DFT results

formula	case	method	remark	Si 2p3/2 core ionization energy (relative to the vacuum level of the surface with no adsorbate, calibrated using one experimental peak) [eV]	Si 2p3/2 core-level shift with respect to the substrate line [eV]
non-crystalline SiO2 carrying 4.1 fluorine atoms per nm² of surface	surface Si atom (bonded to F and 2 O, and to C of the adsorbate; 1.5 Å below the adsorbate-free surface's top heavy atom) beside reacted AlMe3 (split into C2H6Al (on F and O) and CH3 (on Si)), surface coverage 0.69 nm⁻²	HSE06 ΔSCF on r2SCAN+rVV10 geometries	its lab check passed, but had no case like this; one small patch, and a learned potential made the glass; the surface is metastable, as it has a lower form; other products may be lower	108.93	-0.64
bare Si(100), with buckled dimers (p(2×2))	surface Si atom (bonded to 3 Si, and to S of the adsorbate; 0.3 Å below the adsorbate-free surface's top heavy atom) beside reacted SOCl2 (split into OS (on Si) and 2 × Cl (on Si)), coverage 0.85 per nm²	HSE06 ΔSCF on r2SCAN+rVV10 geometries	its lab check passed, but had no case like this; other products may be lower	104.73	0.44